## low-density a-InGaZnO4 (ρ = 5.53 g/cm³), O atom (of a hydroxyl; neighbours In at 2.08 Å (which has 4 O), In at 2.15 Å (5 O); H at 0.981 Å; 0.98 Å from the defect) at an O vacancy holding two H (charge +2; as one H on metal and a hydroxyl; the missing O was bonded to 4 In; nearest metals In at 2.3 Å, In at 2.3 Å, In at 2.3 Å, In at 2.6 Å and Ga at 3.6 Å)
r²SCAN results
remark: not checked against measurements; a learned potential made the glass; without the cell's charged background, about 0.2 eV higher per unit of positive charge; with the core hole its sign may differ
initial-state O 1s binding energy relative to the average for oxygen in the defect-free film: 0.53 eV
defect-induced initial-state shift in the O 1s binding energy of the same atom: 1.31 eV